ordered In₀.₅Al₀.₅YN₂ [P3m1, trigonal], +0.5% biaxial strain in the (0001) plane
functional: DFT-LDA
mean electron effective mass: 0.17 electron masses

Cr2 Ga3 Sr1 [Cmcm, orthorhombic]
functional: DFT (PBE)
net magnetic moment: 0.26 μB per atom